DFT results

Compound & Space group & System & Theory & Remark & Result \\
\hline
wurtzite AlN & P63mc & Fe on Al's site, charge +1, spin 2, about C3v symmetry, nucleus: N with 3 Al at 1.90 to 1.94 Å and 1 Fe at 1.91 Å, 1.91 Å from the atom with the most spin, mean of 3 alike & HSE06 & - & ¹⁴N Fermi contact hyperfine constant 4.53 MHz; dipolar hyperfine coupling T of ¹⁴N (A∥ = A_iso + 2T) 1.28 MHz; CQ(¹⁴N) 0.98 MHz; EFG asymmetry (Vxx − Vyy)/Vzz 0.34; site spin magnetisation (Voronoi-cell integration) 0.139 electrons; l = 0 projected spin population in the atom's PAW sphere 0.007 electrons \\
β-silicon nitride & - & Si-Ti pair (Si_N–Ti_Si), charge +3, spin 1, on the N site with 3 Si at a mean 1.74 Å, about Cs symmetry, nucleus: N with 3 Si at 1.74 to 1.78 Å and 1 Ti at 2.59 Å, 2.59 Å from the atom with the most spin, mean of 2 alike & HSE06 & - & ¹⁴N Fermi contact hyperfine constant 2.32 MHz; dipolar hyperfine coupling T of ¹⁴N (A∥ = A_iso + 2T) 0.39 MHz; CQ(¹⁴N) -1.69 MHz; EFG asymmetry (Vxx − Vyy)/Vzz 0.46; site spin magnetisation (Voronoi-cell integration) 0.018 electrons; l = 0 projected spin population in the atom's PAW sphere 0.001 electrons \\
hexagonal boron nitride & - & Be-Si pair (Be_B–Si_B), at the measured lattice, charge +1, spin 1/2, about C1 symmetry, nucleus: N with 3 B at 1.44 to 1.48 Å, 2.51 Å from the atom with the most spin & HSE06 & - & ¹⁴N Fermi contact hyperfine constant 2.24 MHz; dipolar hyperfine coupling T of ¹⁴N (A∥ = A_iso + 2T) 3.07 MHz; CQ(¹⁴N) -0.30 MHz; EFG asymmetry (Vxx − Vyy)/Vzz 0.65; site spin magnetisation (Voronoi-cell integration) 0.059 electrons; l = 0 projected spin population in the atom's PAW sphere 0.002 electrons \\
wurtzite GaN & P63mc & F on N's site next to In on Ga's site, charge +1, spin 1/2, about Cs symmetry, nucleus: N with 3 Ga at 1.92 Å and 1 In at 2.12 Å, 2.12 Å from the atom with the most spin & r²SCAN on HSE06 geometries & this charge is never the stable one; in a test radical the isotropic part was over 25% off the all-electron value & ¹⁴N Fermi contact hyperfine constant 29.0 MHz; dipolar hyperfine coupling T of ¹⁴N (A∥ = A_iso + 2T) 4.13 MHz \\